Simulation summary

formula  symmetry  case  functional  result
GaTa  Cmmm  +1.5% uniaxial strain along [010]  rSCAN  volume 16.5 Å³ per atom
tetragonal Ti4Co5Pt  #123  -  GGA-PBE  lattice constant a 3.027 Å; lattice constant c 14.28 Å; density 8.650 g/cm³; mean distance to the nearest neighbour 2.502 Å; shortest distance from Pt to its first shell of neighbours 2.700 Å; longest distance from Pt to its first shell of neighbours 3.027 Å